crystal	space group	system	functional	remark	result
ZnCdHg3S2Te3	Pm	-1% biaxial strain in the (001) plane	Stillinger-Weber (force field)	-	strain energy 1.400 meV atom⁻¹; avg. in-plane stress (+ = tension) -0.775 GPa
Rh5PtNi4 intermetallic	P3m1	-3.6% uniaxial strain along [0001], other dimensions held	DFT (r2SCAN)	doubtful	strain energy 21.64 meV atom⁻¹; uniaxial stress (tension positive) -15.34 GPa
barium aluminum niobate	Fm-3m	+1% biaxial strain in the (111) plane	SevenNet-l3i5+D3(BJ) (machine-learned potential)	-	strain energy 2.887 meV atom⁻¹; avg. in-plane stress (+ = tension) 3.526 GPa
hafnium tin titanium sulfide (HfSn2TiS8)	C2/m	+1.2% biaxial strain in the (001) plane	optPBE-vdW	-	strain energy 1.718 meV atom⁻¹; avg. in-plane stress (+ = tension) 1.080 GPa
hexagonal barium titanium selenide	-	-1% uniaxial strain along [0001]	DFT (PBEsol)	-	strain energy 0.737 meV atom⁻¹; uniaxial stress (tension positive) -0.916 GPa
skippenite (Bi2Se2Te)	R-3m	+3% biaxial strain in the (11-20) plane	r²SCAN+D3(BJ)	-	strain energy 9.692 meV atom⁻¹; avg. in-plane stress (+ = tension) 1.574 GPa
chalcopyrite MgSiAs2	I-42d	-4.5% biaxial strain in the (100) plane, other dimensions held	DFT-LDA	-	strain energy 44.84 meV atom⁻¹; avg. in-plane stress (+ = tension) -7.544 GPa
WCr10	C2/m	+0.5% biaxial strain in the (010) plane	PET-MAD-S 1.6 (machine-learned potential)	-	strain energy 0.779 meV atom⁻¹; avg. in-plane stress (+ = tension) 2.131 GPa
Rb2SiSb2	Ibam	+1% biaxial strain in the (010) plane	SOGGA	-	strain energy 1.009 meV atom⁻¹; avg. in-plane stress (+ = tension) 0.440 GPa
Hg2PoTe	P4/mmm	+3% uniaxial strain along [110], other dimensions held	MS-B86bl	doubtful	strain energy 6.794 meV atom⁻¹
orthorhombic perovskite BTO	-	+5.4% shear strain between [001] and [010]	rigid-ion Morse (force field)	doubtful	strain energy 5.720 meV atom⁻¹; τ 2.667 GPa
NbPd2 intermetallic	Immm	+2.4% biaxial strain in the (001) plane, other dimensions held	PET-OMat-S (machine-learned potential)	-	strain energy 23.04 meV atom⁻¹; avg. in-plane stress (+ = tension) 9.035 GPa
cubic scandium trifluoride	-	-2% uniaxial strain along [110]	MACE-MPA-0 (machine-learned potential)	-	strain energy 1.441 meV atom⁻¹; uniaxial stress (tension positive) -1.349 GPa
In2Ga3P4Sb	R3m	-1.5% uniaxial strain along [11-20]	DFT (PBEsol)	-	strain energy 1.353 meV atom⁻¹; uniaxial stress (tension positive) -1.340 GPa
CsCl-type CoSi	Pm-3m	-4.5% biaxial strain in the (001) plane, other dimensions held	MACE-MPA-0 (machine-learned potential)	-	strain energy 80.95 meV atom⁻¹; avg. in-plane stress (+ = tension) -30.37 GPa
NbW3Mo intermetallic	Fmm2	+2% uniaxial strain along [010]	MACE-MPA-0 (machine-learned potential)	-	strain energy 6.266 meV atom⁻¹; uniaxial stress (tension positive) 6.108 GPa